Ta4CN3 (space group P63/mmc), (10-10) surface; r2SCAN; vacuum work function 5.0 eV
monoclinic Al3 Cu1 Ge6 Li2 N12(010) (space group Pc); r2SCAN; E_surf 1.8 J/m²
CaSn3Te4 (space group I-43m), neutral Ca vacancy, Ca-rich; r2SCAN; formation energy 4.0 eV
tetragonal O18 Te1 Tl6 W2 (space group P42/mnm); r2SCAN+rVV10; modulus of rigidity 30 GPa; Young's modulus 85 GPa
monoclinic silicon disulfide (space group C2/c); r2SCAN; electronic dielectric permittivity ε_el (r2SCAN meta-GGA) 4.29
orthorhombic ordered CuGa0.5Al0.5O2 (space group Pbcn); HSE06; formation enthalpy -1.8 eV atom⁻¹
trigonal magnesium scandium hafnium oxide (Mg2Sc2Hf2O9) (space group P-3c1); HSE06; calculated minimum vertical gap between the valence and conduction bands 6.33 eV; ρ 6.12 g/cm³; E_hull (compound itself excluded from the hull) 68 meV per atom
YSc4O6 (space group Cmcm); r2SCAN; volume per atom 11 A^3/atom